Computed values

Task: estimate the r²SCAN result for an O atom (bonded to 2 In and 2 Ga; 3.36 Å from the defect) at an O vacancy (charge 0; the missing O was bonded to 3 In and 1 Zn; nearest metals Zn at 1.6 Å, In at 2.0 Å, In at 2.3 Å, In at 2.5 Å and Zn at 3.0 Å) in amorphous InGaZnO4 (remark: not checked against measurements; a learned potential made the glass; with the core hole its sign may differ).
Answer: initial-state O 1s core-level shift (CLS) from the mean O binding energy in the defect-free film -0.42 eV and O 1s BE shift (initial state only, same atom, defective minus pristine) -0.07 eV